Formula & Symmetry & Method & Volume [A^3/atom] \\
\hline
Ga3 Ge1 K1 & I4mm, no. 107 & r2SCAN & 21.7 \\
H1 Mg1 Rh1 & P4/mmm, no. 123 & r2SCAN & 11.0 \\
LiMgCl3 & R3 & r2SCAN+rVV10 & 20.0 \\
Pd1 Pt2 Rb2 Te4 & Fmmm, no. 69 & r2SCAN+rVV10 & 31.2 \\